With r²SCAN+U+rVV10 shifted to the HSE06 gap, we obtain for Tutton's salt (NH4)2Co(SO4)2·6H2O a long-wavelength refractive index of 1.53, an ion-clamped dielectric constant of 2.33, an index of refraction at 589 nm of 1.53, a long-wavelength birefringence of 0.017, a birefringence at 589 nm of 0.017 and an Abbe number Vd of 79. In the lab, it shows a refractive index of 1.49 (monoclinic, at 589 nm, least principal value) and a size of the birefringence of 0.013 (monoclinic Tutton's salt, single crystal, at 589 nm).
Calculations on TmTb2Li3Se6 [C2/m] with r²SCAN shifted to the HSE06 gap yield a long-wavelength refractive index of 2.47, an ion-clamped dielectric constant of 6.09, an index of refraction at 589 nm of 2.64, a long-wavelength birefringence of 0.110, a birefringence at 589 nm of 0.151 and an absorption threshold for vertical transitions at α = 1 μm⁻¹ of 3.51 eV.
With r²SCAN shifted to the HSE06 gap, we obtain for Na6WP4 [P63mc] a long-wavelength refractive index of 2.64, an ion-clamped dielectric constant of 7.00, an index of refraction at 589 nm of 4.12, a long-wavelength birefringence of 0.043, a birefringence at 589 nm of 0.951 and an absorption threshold for vertical transitions at α = 1 μm⁻¹ of 1.92 eV.
Calculations on PuCsTe2 [R-3m] with r²SCAN+rVV10 shifted to the HSE06 gap yield a long-wavelength refractive index of 2.39, an ion-clamped dielectric constant of 5.71, an index of refraction at 589 nm of 2.79, a long-wavelength birefringence of 0.223, a birefringence at 589 nm of 0.573 and an absorption threshold for vertical transitions at α = 1 μm⁻¹ of 2.10 eV.
With r²SCAN+rVV10 shifted to the HSE06 gap, we obtain for Ba3AsOCl [P21/m] a long-wavelength refractive index of 2.28, an ion-clamped dielectric constant of 5.20, an index of refraction at 589 nm of 2.63, a long-wavelength birefringence of 0.113, a birefringence at 589 nm of 0.493 and an absorption threshold for vertical transitions at α = 1 μm⁻¹ of 2.13 eV.
Calculations on Hf2ON2 [P1] with r²SCAN shifted to the HSE06 gap yield a long-wavelength refractive index of 2.47, an ion-clamped dielectric constant of 6.12, an index of refraction at 589 nm of 2.57, a long-wavelength birefringence of 0.022, a birefringence at 589 nm of 0.025 and an Abbe number Vd of 21.
With r²SCAN+rVV10 shifted to the HSE06 gap, we obtain for BiCa2SrN [P4/mmm] a long-wavelength refractive index of 3.02, an ion-clamped dielectric constant of 9.13, an index of refraction at 589 nm of 3.42, a long-wavelength birefringence of 0.164, a birefringence at 589 nm of 0.013 and an absorption threshold for vertical transitions at α = 1 μm⁻¹ of 0.87 eV.
Calculations on AgCu3F7 [P-1] with r²SCAN shifted to the HSE06 gap yield a long-wavelength refractive index of 1.65, an ion-clamped dielectric constant of 2.73, an index of refraction at 589 nm of 1.69, a long-wavelength birefringence of 0.135, a birefringence at 589 nm of 0.160 and an Abbe number Vd of 18.